At the optB88-vdW level, NbCo3Al2 (P4/mmm) shows a DOS within ~0.4 eV of EF of 0.611 states/eV per atom.
At the DFT (LDA) level, trigonal TiMoGeC₃ (P3m1) (+1.6% biaxial strain parallel to (0001)) shows a DOS within ~0.4 eV of EF of 0.211 states/eV per atom.
According to DFT-r2SCAN, CdIn3Ga8 (P-4m2) has a DOS within ~0.4 eV of EF of 0.392 states/eV per atom and an ω_max(Γ) of the simulation cell of 211.4 cm-1.
At the DFT (LDA) level, orthorhombic Nb₃Fe₃Ni₃InGa₂ (Imm2) shows a DOS within ~0.4 eV of EF of 0.902 states/eV per atom, a spin polarisation near the Fermi level of -3.76 % and a highest spin magnetic moment among all atomic sites of 0.975 Bohr magnetons.
According to LAK, monoclinic W₂Nb₂S₄TeSe₃ (Pm) has a DOS within ~0.4 eV of EF of 0.339 states/eV per atom.
According to DFT-r2SCAN, monoclinic CaDyIr₂Al (C2) has a DOS within ~0.4 eV of EF of 0.672 states/eV per atom, a spin polarisation near the Fermi level of -31.96 % and a highest spin magnetic moment among all atomic sites of 4.889 Bohr magnetons.
According to DFT-r2SCAN, hexagonal HfZr₂N₃ (P6̄m2) (at the lattice parameters of HfNb₂N₃) has a DOS within ~0.4 eV of EF of 0.296 states/eV per atom.
At the DFT-r2SCAN level, orthorhombic ZnHg₅Te₆ (I222) shows a DOS within ~0.4 eV of EF of 0.071 states/eV per atom.